Computed values

Formula; Symmetry; Case; Theory; Remark; Result
AgCl in its bulk form; Fm-3m; etch reaction AgCl(s) + Hacac(g) → Ag(acac)(g) + HCl(g); rev-vdW-DF2//r2SCAN+rVV10; only r2SCAN+rVV10 has a lab check's verdict; energy of the overall reaction per atom removed 2.78 eV
a 4-atom Sn cluster on bare TiN(111), ending in Ti; -; lowest flat-lying form; PBEsol; "includes a change of the slab's own moment; the slab's magnetism may be an artefact"; "minimum Sn-Sn interatomic distance in the cluster 2.97 Å; d_min(Ti_surf) 2.73 Å; Q_Bader of the cluster -2.09 e; net spin magnetization of the cluster by Hirshfeld partitioning 0.0 Bohr magnetons; E_adh (vs. isolated cluster at its as-adsorbed geometry, positive if bound) 11.81 eV"
displacement of 5 H2O from [Pb(H2O)6]²⁺(aq) by C4H4O6²⁻(aq) to form [Pb(C4H4O6)(H2O)](aq); -; ligand, in any protonation state: L-tartrate; ωB97M-V/SMD//B3LYP-D4 with no outer waters; "this method missed its lab check; the method's mean absolute error on like measurements is 8.1 log units"; "lg K for complex formation at 25 °C 12.0; standard Gibbs free energy of reaction at 25 °C -68.5 kJ/mol"
clean Cu(111) surface; -; "Si atom (in Cl2HSi; bonded to H and 2 Cl, and to 3 Cu of the surface) of reacted SiHCl3 (split into Cl2HSi (on Cu) and Cl (on Cu)), adsorbate coverage of 1.14 per nm²"; RPBE ΔSCF on r2SCAN+rVV10 geometries; "its lab check passed, but had no case like this; other products may be lower"; Si 2p3/2 core-level binding energy (CLBE, Fermi-level reference, aligned to one measured peak) 100.80 eV